crystal  symmetry  theory  permittivity at 633 nm (ε1)  permittivity at 633 nm (ε2)
MoW2Nb  No. 71  DFT-r2SCAN  -1.8  25
La5Bi2O12  C2/m  DFT-r2SCAN  4.8  0.06
Ga2Rh3Sc  No. 164  DFT-r2SCAN  3.8  17
Hf4Zr3In  Immm  DFT-r2SCAN  -3.4  24
AlAg2Ca2  No. 71  DFT-r2SCAN  -13  9.7
GaNi2Ge3  No. 20  DFT-r2SCAN  1.9  26
Sr2GeN2  No. 135  DFT-r2SCAN  7.1  2.1
Mn6CrP4  No. 187  DFT-r2SCAN  4.8  20
AcEuS2  No. 123  r2SCAN+rVV10  -1.6  1.6
ZnNi2Co  No. 47  DFT-r2SCAN  -13  19
GaCu6Ge  No. 25  DFT-r2SCAN  -7.5  6.8
Au2SiSb  No. 166  DFT-r2SCAN  -30  26
Ti3Ge  Pmmn  DFT-r2SCAN  0.86  23
IrCoMnTa  No. 47  DFT-r2SCAN  11  21
Al2ScY4  No. 166  DFT-r2SCAN  -2.3  15
Pd3Ni4Mo  No. 139  DFT-r2SCAN  -14  35
ZrYPSe  No. 160  DFT-r2SCAN  0.28  9.3
RhLaGe3  No. 107  DFT-r2SCAN  2.2  23
Hf3Rh4Al  P4/mmm  DFT-r2SCAN  1.3  9.6
AlCuNiHf  No. 164  DFT-r2SCAN  7.9  16
Al2PdNi3Hf2  No. 115  DFT-r2SCAN  3.3  9.4
Ag4LaCa2Sr  No. 166  DFT-r2SCAN  0.19  9.4
SnSc6Ge2Se3  No. 12  DFT-r2SCAN  4.2  14
Ti6Al2O  P-3m1  DFT-r2SCAN  0.90  23